When BaCu3O4 in Cmmm (+3.6% shear deformation between [100] and [001]) is calculated with LDA, the N(E) within ~0.2 eV of E_F is 0.372 states/eV per atom, the energy difference ΔE with respect to the unstrained lattice is 1.292 meV atom⁻¹ and the τ_shear is 0.791 GPa.